Calculated properties

r2SCAN+rVV10//rev-vdW-DF2 run on the reaction CH3CHCHC* → CH2CHCHC* + H* on Si-terminated NbSi2(10-12) (remark: the same calculation in rev-vdW-DF2 missed its lab check) finished: forward activation barrier from the adsorbed reactant = 1.40 eV
HISS run on an O dangling bond (backed by two Hf) near the interface of amorphous HfO2 on monolayer WSe2, 1.2 Å into the amorphous HfO2 from interface 2 (remark: one site in one model; a metastable level in HSE06; the same calculation in HSE06 missed its lab check) finished: defect level (+1/0) above the valence band edge of monolayer WSe2 = 0.03 eV
HSE06 ΔSCF on r2SCAN+rVV10 geometries run on amorphous HfO2 with 6.7 OH groups/nm², surface Hf atom (bonded to 6 O, and to N of the adsorbate; 1.4 Å below the adsorbate-free surface's top heavy atom) beside intact adsorbed ZrCp(NMe2)3, at a coverage of 0.84/nm² (remark: its lab check passed, but had no case like this; one small patch, and a learned potential made the glass; a bond of the surface opens; less sure for a transition metal in a compound) finished: binding energy offset of the hafnium 4f7/2 photoemission peak from the substrate's own peak = 0.62 eV
a mean-field microkinetic model on r2SCAN+rVV10//rev-vdW-DF2 (worse than guessing on published processes) run on thermally activated ALD of rhodium on Rh(111) with [RhCp(η4-butadiene)] in the first half-cycle and H2 in the second, doses: 10 Pa for 2 s then 100 Pa for 10 s, with 5 s purges (remark: this model missed its lab check; the precursor already loosens a ligand as it lands; the model has no sink for the precursor's carbon, so any that stays limits growth; the slab's lower magnetic state isn't used; no growth of Rh; that may be false, as this functional puts deposition too far uphill; a gap in growth may be false, as a full layer can jam in the model) finished: net growth per cycle (GPC) of Rh at 100 °C = 0.00 atoms/nm²
PBEsol + Boltzmann transport with a constant mean free path run on Zr2PbC (P63/mmc), r2SCAN structure (remark: the same calculation in r2SCAN missed its lab check; so anisotropic that a polycrystal's value can lie far from the mean) finished: nH(295 K) from the magnitude of the mean Hall coefficient = 2.15 ×10²² cm⁻³, Hall-effect mobility at 295 K per nm of carrier mean free path = 2.04 cm²/(V s)
r2SCAN + T-matrix and Boltzmann transport run on cubic BAs (F-43m), F on As's site, neutral, F relaxed off the site (remark: this method missed its lab check; rough, as it's largely extrapolated to long waves) finished: lattice thermal conductivity κL (300 K, 1e21 defects/cm³) = 33.2 W/mK
r2SCAN run on tetragonal (P42/nmc) ZrO2 with La on 6.25% of the cation sites and Nb on 6.25% of the cation sites, stress-free, one quasi-random Zr28La2Nb2O64 cell (remark: not checked against measurements) finished: pseudocubic short-axis length = 5.123 Å, pseudocubic lattice parameter bpc, with apc ≤ bpc ≤ cpc = 5.139 Å, longest pseudocubic lattice parameter = 5.256 Å
HSE06 on r2SCAN geometries run on a-InGaZnO4 model prepared by cooling at 270 K/ps, O atom (bonded to 2 In, 1 Ga and 1 Zn; 2.53 Å from the defect) at an O vacancy holding two H (charge +2; as one H on metal and a hydroxyl; the missing O was bonded to 2 In and 2 Ga; nearest metals Ga at 1.8 Å, In at 2.0 Å, Ga at 2.4 Å, In at 2.6 Å and In at 3.7 Å) (remark: such values missed their lab check; a learned potential made the glass) finished: ¹⁷O QCC (C_Q) = 4.55 MHz
B2GP-PLYP-D3(BJ)//ωB97X-D3(BJ) run on gaseous WS⁻, quartet, anion of: tungsten monosulfide (remark: a ground state's spin is unsure; spin-contaminated) finished: electronic energy of the S = 5/2 state relative to the S = 3/2 state = 0.19 eV
r2SCAN+rVV10 run on amorphous CaMgSi2O6, reaction Ca-O + H2O → Ca-OH + H-O of one molecule with one Ca-O bond, at one 2.36 Å bond picked as typical, with the attacked Ca bonded to 6 O, and the leaving O to 1 Si, 1 Mg and 1 Ca at angles of 104° and 129° to the bond (remark: a learned potential made the glass; other bonds change too) finished: change in zero-point energy on forming the prereaction complex from the gas-phase molecule and the empty glass = 0.11 eV
a collision-limit estimate on ωB97M-V//PBE0-D3(BJ) run on gas-phase reaction In(tfac) → In + tfac, tfac: trifluoroacetylacetonato (remark: not checked against measurements; spin-orbit coupling is treated only roughly) finished: log10 of an upper bound on the high-pressure rate constant in s⁻¹ at 200 °C = -25.8, log10 of an upper bound on the high-pressure rate constant in s⁻¹ at 300 °C = -18.3, log10 of an upper bound on the high-pressure rate constant in s⁻¹ at 400 °C = -13.1
TASK on r2SCAN geometries run on heavily bromine-doped ZnO (P63mc, 6.25% of the oxygen replaced, 2.6×10²¹ dopant atoms/cm³), neutral dopants on a regular lattice, r2SCAN cell of the dopant-free crystal, SOC off (remark: the same calculation in HSE06 missed its lab check) finished: optical bandgap increase with EF raised rigidly in the undoped host bands to give the same electron count = 1.948 eV, optical effective mass of the undoped host in the rigid-band approximation at the same electron concentration = 0.559 mₑ, unscreened plasmon energy of the undoped host at matched electron density in the rigid-band approximation (RBA) = 2.55 eV
r2SCAN-D4//ωB97X-D3(BJ) run on gas-phase reaction BBr3 + HI → BBr2I + HBr (remark: the same calculation in ωB97M-V missed its lab check on activation energies) finished: activation enthalpy at 298 K relative to the separated reactants on the singlet surface = 72.9 kJ mol⁻¹
ωB97M-V/C-PCM//B3LYP-D4 run on cleavage of the Ge–Si bond by aqueous F⁻ in the GeF3-SiH3 cluster model of SiGe, plus 3 explicit H2O, etchant conc. 1 M, proceeding associatively (remark: this method missed its lab check; the change with temperature is unreliable; ωB97M-V's barriers for Ge and SiGe are far above those from measured etch rates) finished: per-bond log10 TST rate (rate in s⁻¹) for 1 M etchant at T = 80 °C = -10.6
r2SCAN+rVV10 run on methylated amorphous SiO2 with 2.8 × 10¹⁴ Si-CH3/cm² and 1.4 × 10¹⁴ OH/cm² (SiOCH model), RuO4 adsorbed on a full inhibitor layer of 1,3-dimethylimidazol-2-ylidene (bound by IMe + H* → C5H9N2*; 0.7 per nm²), lateral cell area: 1.45 nm² (remark: not checked against measurements; one patch of a glass that a learned potential made; the slab may have a lower form) finished: adsorption energy of the intact molecule, negative when bound = -0.49 eV
r2SCAN + T-matrix and Boltzmann transport run on zinc-blende AlP (F-43m, No. 216), V_P, q = +1, n_def = 1 × 10²⁰ cm⁻³, no scattering by free carriers (remark: this method missed its lab check on dopants that give free carriers; the defect's scattering is probably a little low; a lower structure may have been missed; this charge state may not be the stable one; rough, as an atom is too loosely held to be harmonic) finished: 300 K lattice thermal conductivity with phonon MFPs boundary-limited to 20 nm = 10.2 W/mK, 300 K lattice thermal conductivity with phonon MFPs boundary-limited to 100 nm = 17.5 W/mK, 300 K lattice thermal conductivity with phonon MFPs boundary-limited to 1000 nm = 24.5 W/mK
PBE0-D3(BJ) run on gaseous Fe(dmap)2, dmap: 1-dimethylamino-2-propoxo (remark: a ground state's spin is unsure) finished: dipole moment = 2.97 D, E_HOMO = -5.03 eV, calculated energy difference between the LUMO and the HOMO = 4.71 eV, zero-point energy (ZPE) = 904.0 kJ mol⁻¹, standard entropy S° at 298 K = 589 J/(mol K), harmonic wavenumber of the most intense infrared absorption = 2995 cm⁻¹
r2SCAN on HSE06 geometries run on wurtzite AlN (P63mc), interstitial N, charge +2, spin 1/2, about C1 symmetry, nucleus: N with 1 N at 1.19 Å and 2 Al at 1.95 to 1.99 Å, part of the defect, 1.19 Å from the atom with the most spin finished: ¹⁴N NQCC = 4.80 MHz, Voronoi spin population of the atom = 0.267 electrons
PBEsol on r2SCAN geometries run on TaC (Fm-3m), Pt migration by the vacancy mechanism, on C's site, paired with a vacancy of C (remark: not checked against measurements; activation energies built on it missed their lab check) finished: 3D migration barrier = 3.35 eV, highest saddle-point energy for solute jumps, relative to the most stable solute–vacancy pair = 2.87 eV
LAK + Boltzmann transport with a constant mean free path run on Sc2Ni2Sn (P4/mbm), r2SCAN structure (remark: not checked against measurements) finished: three-axis-averaged transverse orbital Δρ/ρ(0) at Bℓ = 100 T nm (ℓ the mean free path) = 1.0 %, three-axis-averaged transverse orbital Δρ/ρ(0) at Bℓ = 1000 T nm (ℓ the mean free path) = 29 %, longitudinal orbital MR ratio [ρ(B) − ρ(0)]/ρ(0) at Bℓ = 100 T nm, three-axis mean = 0.34 %, longitudinal orbital MR ratio [ρ(B) − ρ(0)]/ρ(0) at Bℓ = 1000 T nm, three-axis mean = 6.0 %
r2SCAN on r2SCAN+rVV10 geometries run on Al_Hf–V_O pair at the 180° (010) DW in polar o-phase HfO2 (Pca2_1), same tetragonal distortion in both domains, no polar-layer offset, q = +1, complex at nonpolar parent coordinates (0, 0, 0) and (0.25, -0.25, -0.25), 3-coordinate O site, 53 Å² of DW per complex, DW motion without O leaving its cation tetrahedron (remark: not checked against measurements) finished: pristine-wall migration barrier for the same area of wall = 0.282 eV
PBEsol run on wurtzite-structure ZnO with 75% of its cation sites occupied by Mg, cell and ions relaxed to zero stress, one Mg36Zn12O48 SQS cell, single ferroelectric domain (remark: not checked against measurements) finished: piezoelectric stress coefficient e33 = 1.70 C m⁻², piezoelectric stress coefficient e31 = -0.67 C m⁻², piezoelectric stress coefficient e15 = -0.42 C m⁻², piezoelectric stress constant e31,f of a clamped thin film = -1.80 C m⁻²
RPBE-D3//r2SCAN+rVV10 run on AlMe3 adsorbed on fluorinated bixbyite In2O3(111), with 3.4 bridging F per nm², 0.56 intact molecules per nm² (remark: not checked against measurements; counts from the monomer, though the vapour can be largely dimers; at best metastable, as a reacted form is lower in r2SCAN+rVV10) finished: adsorption energy, negative when adsorption is favourable = -1.41 eV
r2SCAN+rVV10//rev-vdW-DF2 run on reaction 3 TiSi(s) + Si3H8(g) → 3 TiSi2(s) + 4 H2(g) (remark: not checked against measurements) finished: electronic energy change of the reaction, ΔE = -0.80 eV, ΔG at 200 °C with each gas at 1 bar = -2.30 eV, ΔG at 300 °C with each gas at 1 bar = -2.58 eV, ΔG at 400 °C with each gas at 1 bar = -2.86 eV